Simulation summary

formula; space group; case; functional; remark; substitution energy [eV]
trigonal Ga3Al3As3SbP2; P31m; Si(Ga) center, sublattice concentration 1/9; DFT (PBEsol); doubtful: the cell isn't fully relaxed; 1.2
3R-CaSi2; R-3m; Ga(Si) center, sublattice concentration 1/32; DFT (PBE); doubtful: it includes the strain energy of another functional's geometry; 0.1
Co3Ga; P63/mmc; Ge substituting for Ga, 1 in 6; MACE-MPA-0 (machine-learned potential); -; 0.0
hexagonal InGa2N3; P63mc; Sn(Ga) center (site 2 of 2), sublattice concentration 1/12; optB88-vdW; doubtful: it includes the strain energy of another functional's geometry; 2.1
trigonal NiCuAl4; P3m1; Hg(Al) center (next to 3 Ni), sublattice concentration 1/16; r2SCAN meta-GGA; -; 1.3
CoP3 skutterudite; -; Pt(Co) center, sublattice concentration 1/8; DFT (PBEsol); -; 0.7
AlN; F-43m; Ge substituting for Al, 1 in 27; r2SCAN meta-GGA; -; 4.6
hexagonal TaWS4; P-6m2; Ta-site vanadium, +1% biaxial strain in the (0001) plane, 1/4 doping; PBE+D3(BJ); -; 0.6
Ge4Si3C; R3m; Ga substituting for Si (site 1 of 3), 1 in 12; DFT (PBEsol); -; -0.8
tetragonal Ti4O5; I4/m; N(O) center (5-fold site), sublattice concentration 1/20; DFT-LDA; doubtful: it includes the strain energy of another functional's geometry; 1.4
In2GaAlSb4; R3m; Zn substituting for Ga, 1 in 4; DFT (PBEsol); -; 0.3
orthorhombic Nb3AlCN3; Pmm2; P(C) center, sublattice concentration 1/4; r2SCAN meta-GGA; -; 1.6
Mo2S2SeTe; P3m1; Sb substituting for Se, 1 in 4; r2SCAN+D3(BJ); -; 1.8
rhombohedral Mg2GeSiO6; R3; Bi(Ge) center, sublattice concentration 1/4; DFT (PBE); -; 4.0
rhombohedral MgZnSi2O6; R3; Sb(Si) center (site 1 of 2), sublattice concentration 1/8; PBE+D3; doubtful: it includes the strain energy of another functional's geometry; 7.1
trigonal CdZnTe2; P3m1; In(Cd) center (site 1 of 2), sublattice concentration 1/8; AM05; doubtful: it includes the strain energy of another functional's geometry; 0.8
rhombohedral WMoS4; R3m; Sb(S) center (site 4 of 4), sublattice concentration 1/16; MACE-MPA-0+D3(BJ) (machine-learned potential); -; 2.1
monoclinic Si5GeN8; Pm; C(N) center (site 1 of 8), sublattice concentration 1/16; DFT (PBEsol); doubtful: it includes the strain energy of another functional's geometry; 3.5
monoclinic Sn4S7Se; Pm; Bi(Sn) center (site 4 of 4), sublattice concentration 1/8; r2SCAN+rVV10; doubtful: it includes the strain energy of another functional's geometry; 1.4
HfZrMo4; F-43m; W substituting for Hf, 1 in 4; DFT (PBE); -; 1.7
cobalt pentlandite (Co9S8); -; Ni(Co) center (6-fold site), sublattice concentration 1/18; PET-OMat-S (machine-learned potential); -; 0.2
hexagonal TaMoS2Se2; P-6m2; Fe(Ta) center, sublattice concentration 1/4; DFT (PBEsol); doubtful: it includes the strain energy of another functional's geometry; 2.0
TaNbN; P31m; C substituting for N (site 2 of 2), 1 in 9; PET-OMat-S (machine-learned potential); -; 1.2
orthorhombic Th3Tl5; Cmcm; Sn(Tl) center (site 2 of 3), sublattice concentration 1/20; DFT (PBEsol); -; -0.6
monoclinic SnGe7Si2; Cm; B(Ge) center (site 4 of 7), sublattice concentration 1/21; DFT (PBE); doubtful: it includes the strain energy of another functional's geometry; 1.0
trigonal WVS2Se2; P3m1; P(S) center (next to 3 W), sublattice concentration 1/8; DFT (PBEsol); doubtful: it includes the strain energy of another functional's geometry; 1.8
rhombohedral Ba2Zr7O16; R-3; Hf(Zr) center (6-fold site), sublattice concentration 1/7; SevenNet-l3i5 (machine-learned potential); -; -0.7
W; -; Nb(W) center, sublattice concentration 1/32; DFT (PBE); doubtful: it includes the strain energy of another functional's geometry; -0.3
B2 MgSc; Pm-3m; Pb(Mg) center, sublattice concentration 1/16; DFT (PBEsol); -; -1.3
trigonal HfWCN; P3m1; Nb(Hf) center, sublattice concentration 1/9; PET-OMAD-S (machine-learned potential); -; 0.0
monoclinic KLaSiS4; P21/m; Ba(La) center, sublattice concentration 1/4; PET-MAD-S 1.6 (machine-learned potential); -; 1.7
BaAl2Si2O8; P-3; Ge substituting for Si, 1 in 6; DFT (PBEsol); -; 3.7